First-principles data

1. reaction Mo(CH2CHCH2)Cp(CO)2* + O* → MoCp(CO)2* + CH2CH(CH2)O* on Mo(321): r2SCAN+rVV10//rev-vdW-DF2 (remark: this method puts whole depositions too far uphill) ΔEr (each adsorbed species calculated separately) 0.48 eV